DFT results

formula & case & method & remark & chain tilt angle from the surface normal [deg] \\
\hline
clean Ni(111) & ordered monolayer of the alkyne C20H38 (R-C≡CH → RCC* + ½ H2, R = octadecyl), coverage 3.85 molecules nm⁻², 1 per surface cell & rev-vdW-DF2 & this kind of calculation missed its lab check; such tilts were far too large & 46 \\